DFT results

optB86b-vdW on r2SCAN geometries run on Ru2Al3 (I4/mmm), osmium diffusion by exchange with a vacancy, on Ru's site, paired with a vacancy of Ru (remark: not checked against measurements; an upper bound; activation energies built on it missed their lab check) finished: migration barrier (within the (001) plane) = 2.96 eV, upper bound on the migration barrier (in all three dimensions) = 6.93 eV, top of the highest hop in which the guest moves (above the lowest guest-vacancy pair) = 2.87 eV
RPBE on r2SCAN geometries run on Nb (Im-3m), Pt on Nb's site at the coherent twin boundary on (112), after sliding sideways from the ideal structure (remark: not checked against measurements) finished: segregation energy (on the site nearest the fault plane, negative if bound) = 0.043 eV
rev-vdW-DF2 run on reaction HCOOH* → HCO* + OH* on Mo(321) precovered with 1.8 acac per nm², 1.67 nm² cell, acac: acetylacetonate (remark: this method missed its lab check on clean surfaces' barriers; the layer has a lower arrangement that the search missed; any barrier to entering the layer is left out) finished: energy of the transition state relative to the gas-phase reactant = -1.49 eV
ωB97M-V/C-PCM//B3LYP-D4 run on OH⁻ attack on a MoO2(OH)-OMoO2OH cluster representing MoO3 with Mo–O bond rupture in aqueous medium, 6 further explicit waters, etchant at 1 mol/L, hydrolysis (remark: this method missed its lab check; the metal has fewer neighbors than in many solids, so may react far more easily than its film; the metal may hold too few waters; ωB97M-V's barriers on metals are below measured ones; forms with a further bridge, which can be much lower, were left out) finished: Gibbs energy barrier at 25 °C (largest rise from the reactants or any minimum reached first) = 52.2 kJ/mol, log10 of the Eyring rate per bond in s⁻¹ (25 °C, 1 mol/L of etchant) = 3.7